{"formula": "zinc blende GaN with Sr on 8.33% of the cation sites and Sn on 8.33% of the cation sites", "case": "stress-free, one quasi-random Ga40Sr4Sn4N48 cell", "xc": "PBEsol", "remark": "not checked against measurements", "a-axis lattice parameter [Å]": 4.615}